DFT results

PBE0-D3(BJ) predicts that the gas-phase reaction BeBr2 → BeBr + Br (remark: not checked against measurements) has a bond dissociation enthalpy, ΔH_298 of 458.1 kJ mol⁻¹ and an entropy change of the reaction at 298 K and 1 bar of 130 J/(mol K).